DFT results

gaseous Ir((CH3)3CNH)F5
functional: PW6B95-D3(BJ)//ωB97X-D3(BJ)
remark: spin-contaminated; strong spin-orbit coupling is left out
energy of the quartet relative to the doublet: 12.6 kJ/mol

amorphous Ga2O3, Ga atom (bonded to 5 O; 3.48 Å from the defect) at an O vacancy (charge +2; the missing O was bonded to 3 Ga; nearest metals Ga at 2.2 Å, Ga at 2.4 Å, Ga at 2.7 Å, Ga at 3.4 Å and Ga at 3.5 Å)
functional: r²SCAN
remark: not checked against measurements; a learned potential made the glass; without the cell's charged background, about 0.2 eV higher per unit of positive charge; with the core hole its sign may differ
ΔEB(Ga 1s, initial state) with respect to the pristine-film Ga average: 0.01 eV
Ga 1s binding energy shift in the initial-state approximation, relative to the same atom without the defect: -0.01 eV

monoclinic zirconium oxide (P21/c, monoclinic), N on the O site, charge +4, at a 3-fold site of O, C1 symmetry
functional: PBEsol at r²SCAN's lattice
mean separation of the defect's nitrogen atom from 2 neighbouring oxygen atoms: 1.360 Å

amorphous indium gallium zinc oxide with an atomic ratio of In:Ga:Zn = 4:2:3, In atom (with a share of the trapped electrons; neighbours O at 2.06, 2.21 and 2.24 Å; nearest metal In at 2.84 Å; 4.22 Å from the defect) at interstitial H (charge -1; as a hydroxyl; nearest metals Zn at 2.4 Å, In at 2.6 Å, In at 2.6 Å, In at 3.0 Å and In at 3.0 Å)
functional: r²SCAN
remark: such values missed their lab check, which had only other elements; a learned potential made the glass; it may ionize in a larger cell; metals trap two of the electrons, and in HSE06 such forms are almost never as stable as charge +1; includes a lasting rearrangement of the glass
indium-115 quadrupolar coupling C_Q: -382 MHz
EFG asymmetry parameter η: 0.71

rearranged form of amorphous SiO2 with F, one impact of a neutral 15 eV Ar atom, incident along the normal, aimed at a point 0.1 Å from the highest Si atom, on a line that passes 0.89 Å from F 0.8 Å above the top and 0.10 Å from Si 0.4 Å below the top, slab at 0 K
functional: r²SCAN molecular dynamics
remark: not checked against measurements; one trajectory, not a mean; a learned potential made the glass
angle of emergence of the backscattered Ar from the normal: 54 °
θ_scat of reflected Ar (measured from the incident direction): 126 °

pair of neutral Zn and Xe atoms in vacuum, lowest electronic state found, head-on collision, by centre-of-mass energy
functional: scalar-relativistic LDA
remark: not checked against measurements
closest-approach distance at 1000 eV: 0.647 Å
closest-approach distance at 3000 eV: 0.4612 Å

reaction 2 Ir(acac)3(g) + 9 Al(N(CH3)2)3(g) → Ir2Al9(s) + 15 CH3NCH2(g) + 12 C2H4(g) + 12 HCN(g) + 12 CO(g) + 45/2 H2(g) + 6 CH4(g), acac: acetylacetonate
functional: ωB97M(2) with measured sublimation enthalpies and rev-vdW-DF2's formation energy of the solid
remark: the same calculation in ωB97M-V missed its lab check
enthalpy of reaction at 298 K: 50.65 eV

wurtzite AlN (P63mc), interstitial Mn, charge +1, no free-carrier scattering, 1e20 defects/cm³
functional: PBEsol (partly with r²SCAN force constants) + T-matrix and Boltzmann transport
remark: the same calculation in r2SCAN missed its lab check on dopants that give free carriers; the defect's scattering is probably a little low
avg. phonon-defect scattering rate (ΔIFC only, f = 2 THz): 0.19 ns⁻¹
avg. phonon-defect scattering rate (ΔIFC only, f = 3 THz): 0.87 ns⁻¹
avg. phonon-defect scattering rate (ΔIFC only, f = 4 THz): 2.5 ns⁻¹
avg. phonon-defect scattering rate (ΔIFC only, f = 6 THz): 25 ns⁻¹
avg. phonon-defect scattering rate (ΔIFC only, f = 8 THz): 82 ns⁻¹
avg. phonon-defect scattering rate (ΔIFC only, f = 12 THz): 83 ns⁻¹